Computed values

hybrid DFT (HSE06) predicts that In2ZrF6 (010) [C2/m] (3.9-Å-thick slab) has a calculated band gap of 4.83 eV.
DFT (r2SCAN) predicts that a neutral Se interstitial in Mg2Cd4S3Se3 [P3m1] (36-atom cell, from the pure elements) has a formation energy of 1.63 eV.
hybrid DFT (HSE06) gives a substitutional In impurity at the Tl site (InTl) in Li2AgTlCl6 [R3] (1 in every 4 substituted) a substitution energy of -1.98 eV.
r²SCAN+D3(BJ) predicts that a substitutional Sb impurity at the Se site (SbSe) (site 3 of 3) in Si2SSe3 [Cm] (1 in every 18 substituted) has a calculated widest gap near the Fermi level of 1.045 eV and a calculated gap between filled and empty levels of 1.045 eV.
DFT (r2SCAN) gives Ca5LaAg4Ga2 [P4/mmm] (intermediate defect pair) a shortest distance between the two La atoms of 5.190 Å.
r²SCAN+SOC gives a neutral Al self-interstitial (Al_i) in BaAuAl6 [P4/mmm] (32-atom simulation cell) a density of states within about 0.4 eV of the Fermi level of 0.253 states/eV per atom.
PBEsol+DMFT predicts that a neutral Nb self-interstitial (Nb_i) in NaBaNb2O6 [Cmmm] (30-atom simulation cell) has a largest lasting moment of a d shell in the paramagnet of 0.841 μB and a largest instantaneous moment of a d shell of 1.648 μB.
DFT (r2SCAN) predicts that a substitutional Cd impurity at the Ga site (CdGa) in Cr3GaN [R-3m] (1 in every 7 substituted) has a lattice constant a of 5.381 Å, a lattice constant c of 6.591 Å, a mean distance from the doped site to its 12 nearest neighbours of 2.755 Å and a change in volume per atom of 0.912 %.
BLYP gives the (11-20) surface of PdAuSnBi [P3m1] (6.4 Å film) (remark: doubtful) a density of states within about 0.2 eV of the Fermi level of 0.745 states/eV per atom.
hybrid DFT (HSE06) predicts that a substitutional F impurity at the O site (FO) (site 2 of 3) in Cs2LiMnO4 [Cmc21] (1 in every 16 substituted) has a lattice constant a of 6.000 Å, a lattice constant b of 12.26 Å, a lattice constant c of 8.262 Å and a change in volume per atom of 0.710 %.
hybrid DFT (HSE06) predicts that neutral Rh on the Ce site (RhCe) in Ce4Rh12Si [Im-3m] (34-atom cell, chemical potentials of the pure elements) (remark: doubtful: it includes the strain energy of another functional's geometry) has a formation energy of 5.03 eV.
WC predicts that HfTiGe2Se8 [I-4] has a density of states within about 0.4 eV of the Fermi level of 0.338 states/eV per atom.